Simulation summary

rev-vdW-DF2//r2SCAN+rVV10 predicts that the reaction O(surface) + H2S(g) → S(surface) + H2O(g) on bixbyite Y2O3(111) − 6.2 O/nm² + 6.2 S/nm² (exchange on the bare surface) (1.94 nm² surface cell) (remark: not checked against measurements; a rebuilt layer, which a real surface needn't reach) has an avg. reaction energy, zero to current coverage of 0.17 eV and a mean reaction energy between 4.6 nm⁻² and this coverage of 0.28 eV.

HSE06//r2SCAN+rVV10 predicts that the reaction 1/2 Cl2(g) → Cl(surface) on initially bare GaN(10-10), after adsorbing 4.1 Cl per nm² (0.99 nm² cell) (remark: not checked against measurements) has an avg. reaction energy, zero to current coverage of -1.36 eV and a mean reaction energy between 2.0 nm⁻² and this coverage of -1.28 eV.

r2SCAN+rVV10 predicts that the reaction HI(g) → I(surface) + 1/2 H2(g) on Ir(100) + 10.2 I/nm² (adsorbed on the bare surface) (1.18 nm² surface cell) (remark: this method missed its lab check; a rebuilt layer, which a real surface needn't reach) has an avg. reaction energy, zero to current coverage of -1.49 eV.

rev-vdW-DF2//r2SCAN+rVV10 predicts that the reaction H2O(g) → O(surface) + H2(g) on O/H:Ge(100)-(2×1) (one H on every dimer atom, 6.3 O nm⁻²) (1.28 nm² surface cell) (remark: r2SCAN+rVV10 missed its lab check on metals; a rebuilt layer, which a real surface needn't reach) has an avg. reaction energy, zero to current coverage of -0.19 eV.

HSE06//r2SCAN+rVV10 predicts that the reaction HF(g) → HF(surface, split or whole) on initially bare monoclinic WO3(001), after adsorbing 3.7 HF per nm² (1.08 nm² cell) (remark: not checked against measurements) has an avg. reaction energy, zero to current coverage of -0.62 eV and a mean reaction energy between 2.8 nm⁻² and this coverage of -0.70 eV.

RPBE//r2SCAN+rVV10 gives the reaction HBr(g) → HBr(surface, split or whole) on initially bare rutile SnO2(110), after adsorbing 3.1 HBr per nm² (1.29 nm² cell) (remark: not checked against measurements; sensitive to the slab's thickness) an avg. reaction energy, zero to current coverage of -1.47 eV and a mean reaction energy between 2.3 nm⁻² and this coverage of -1.02 eV.

RPBE//r2SCAN+rVV10 gives the reaction I(g) → I(surface) on Rh(100) + 3.5 I/nm² (adsorbed on the bare surface) (1.15 nm² surface cell) (remark: r2SCAN+rVV10 missed its lab check; r2SCAN+rVV10's magnetism here may be an artefact) an avg. reaction energy, zero to current coverage of -2.96 eV.

rev-vdW-DF2//r2SCAN+rVV10 predicts that the reaction 1/2 Br2(g) → Br(surface) on Pd(111) + 1.3 Br/nm² (adsorbed on the bare surface) (0.79 nm² surface cell) (remark: r2SCAN+rVV10 missed its lab check; its electronic state is in doubt; r2SCAN+rVV10's magnetism here may be an artefact) has an avg. reaction energy, zero to current coverage of -1.88 eV.

r2SCAN+rVV10 gives the reaction OH(surface) + 1/2 Cl2(g) → Cl(surface) + 1/2 O2(g) + 1/2 H2(g) on surface-hydroxylated hexagonal La2O3(0001) with a rearranged, OH-bearing structure, after replacement of 2.5 × 10¹⁴ OH/cm² with Cl (1.20 nm² surface cell) (remark: not checked against measurements; a rebuilt layer, which a real surface needn't reach) an avg. reaction energy, zero to current coverage of 0.36 eV.

r2SCAN+rVV10 gives the reaction S(g) → S(surface) on initially bare Ru(10-10), after adsorbing 1.1 S per nm² (0.92 nm² cell) (remark: this method missed its lab check; r2SCAN+rVV10's magnetism here may be an artefact) an avg. reaction energy, zero to current coverage of -6.19 eV.

rev-vdW-DF2//r2SCAN+rVV10 gives the reaction OH(surface) + HF(g) → F(surface) + H2O(g) on α-quartz SiO2(10-10) with 7.6 vicinal silanols per nm², after replacing 7.6 OH per nm² by F (1.31 nm² cell) (remark: not checked against measurements) an avg. reaction energy, zero to current coverage of -0.19 eV and a mean reaction energy between 5.4 nm⁻² and this coverage of -0.23 eV.

r2SCAN+rVV10 predicts that the reaction HF(g) → HF(surface, split or whole) on HF/4H-SiC(11-20) at 3.7 HF nm⁻², from the clean surface (1.07 nm² surface cell) (remark: this method missed its lab check on metals) has an avg. reaction energy, zero to current coverage of -4.11 eV and a mean reaction energy between 0.9 nm⁻² and this coverage of -4.16 eV.